{"formula": "AgZn2InTe4", "sg": "I-42m", "case": "(102) facet", "xc": "the study of adsorption in HSE06+D4 (starting from r²SCAN's structures)", "CO adsorption energy (HSE06+D4) [eV]": -0.33}